LDA predicts that Au12InSi (R-3) (remark: doubtful: it includes the strain energy of another functional's geometry) has a mixing enthalpy with respect to R-3 Au6Si and R-3 Au6In of -17.80 meV per atom.